Computed values

1. YTaO4 in P21: PBE hole mass (harmonic mean over directions) 1.797 m_e